{"compound": "fluorinated monoclinic HfO2(-111), with 18.3 F per nm²", "system": "ligand transfer F* + AlCl(CH3)2 → Cl* + AlF(CH3)2, which hands Cl to a top Hf atom (originally bonded to 5 F and 3 O; already with 1 Cl in place of as many F), 1.31 nm² cell", "method": "r2SCAN+rVV10", "remark": "the starting surface has a lower form; the surface is metastable, as it has a lower form", "chlorine-hafnium distance in the transition-state geometry, for the bond that forms [Å]": 3.30, "aluminum-fluorine distance in the transition-state geometry, for the bond that forms [Å]": 1.98, "aluminum-chlorine distance in the transition-state geometry, for the bond that breaks [Å]": 2.94, "ν_imag of the transition state (lower bound) [1/cm]": 66}
{"compound": "(100) HfF₄ surface", "system": "ligand transfer F* + GeCl4 → Cl* + GeFCl3, which hands Cl to a top Hf atom (originally bonded to 6 F), 1.52 nm² cell", "method": "r2SCAN+rVV10", "chlorine-hafnium distance in the transition-state geometry, for the bond that forms [Å]": 2.54, "germanium-fluorine distance in the transition-state geometry, for the bond that forms [Å]": 2.08, "germanium-chlorine distance in the transition-state geometry, for the bond that breaks [Å]": 2.44, "fluorine-hafnium distance in the transition-state geometry, for the bond that breaks [Å]": 2.04, "ν_imag of the transition state (lower bound) [1/cm]": 61}